First-principles data

Within r²SCAN, Rh at the Ir position in monoclinic MgIrP (P21/c, no. 14) (1 in 8) is found to have a density of electronic states g(E) within roughly 0.4 eV on either side of the Fermi level of 0.205 states/eV per atom.

Within PBEsol, neutral antisite Cr on the Si sublattice in tetragonal CrSi (P4/nmm, no. 129) (32-atom cell) is found to have a density of electronic states g(E) within roughly 0.4 eV on either side of the Fermi level of 0.595 states/eV per atom, a spin polarisation in the vicinity of the Fermi level of 3.33 %, a total spin magnetic moment of the cell of 0.640 Bohr magnetons and a max. atomic spin moment m_s of 0.512 Bohr magnetons.

Within PBEsol, monoclinic ordered In0.5Al0.5S (C2, no. 5) is found to have a closest atom–atom distance of 2.258 Å.

Within PBEsol, tetragonal ordered LaGa0.8Al0.2 (P4/mmm, no. 123) is found to have a density of electronic states g(E) within roughly 0.2 eV on either side of the Fermi level of 0.602 states/eV per atom.

Neutral antisite Cu on the Rh sublattice in tetragonal RhCu (I41/amd, no. 141) (32-atom cell) was studied in HSE06, where its density of electronic states g(E) within roughly 0.4 eV on either side of the Fermi level equals 0.630 states/eV per atom.

The (110) surface of Sc2RuPd (P4/mmm) (9.1 Å film) was studied in PBEsol, where its surface energy σ equals 1.88 J/m^2.

Within PBEsol, Zn substituting for V in tetragonal LaVO4 (I41/amd) (1 in 6) is found to have a substitutional energy of 10.75 eV.

orthorhombic Ba2Ti2PN3 (Imma, no. 74) was studied in MACE-MPA-0 (machine-learned potential), where its cell volume per atom equals 18.6 Å³ per atom.

tetragonal K2LaReN4(100) (I-4, no. 82) (15.2 Å film) was studied in PBEsol, where its conduction band minimum below the vacuum level equals 1.66 eV.

Within r²SCAN, Be at the Zn position in wurtzite ZnSe (P63mc, no. 186) (1 in 24) is found to have a substitutional energy of -0.03 eV.

Within PBEsol, hexagonal Co(0001) (P6/mmm, no. 191) (10.4 Å film) is found to have an average distance from each atom to its closest neighbor of 2.264 Å, a slab thickness between the outermost nuclei of 9.255 Å and a closest atom–atom distance of 2.253 Å.

Pd at the Pt position (next to 12 Pt) in cubic Pt7Cu (Fm-3m, no. 225) (1 in 28) was studied in r²SCAN, where its density of electronic states g(E) within roughly 0.4 eV on either side of the Fermi level equals 1.127 states/eV per atom.

Au at the Cu position in cubic CeCu2In (Fm-3m, no. 225) (1 in 16) was studied in PET-OMat-S (machine-learned potential), where its substitutional energy equals -0.67 eV.

Within LDA, trigonal W2TiSiC4(11-20) (P3m1, no. 156) (6.4 Å film) (remark: doubtful: the cells may differ in a second way, such as a distortion that only some of them made, so their differences needn't come from the stated change) is found to have a density of electronic states g(E) within roughly 0.2 eV on either side of the Fermi level of 0.315 states/eV per atom.

Al at the Zn position in monoclinic Ba2ZnNAs (P21/m, no. 11) (1 in 8) was studied in r²SCAN, where its cell length a equals 7.168 Å, its unit-cell edge length b equals 4.178 Å, its lattice constant c equals 9.238 Å, its average distance from the dopant site to its nearest neighbor equals 1.797 Å and its change in average atomic volume equals 0.244 %.

Al at the Sn position (next to 3 Se and 3 Te) in monoclinic Pb5Sn2Se2Te5 (Cm, no. 8) (1 in 6) was studied in HSE06, where its theoretical largest spacing between adjacent energy levels near the Fermi level equals 0.759 eV and its theoretical E_gap (HOMO-LUMO) equals 0.000 eV.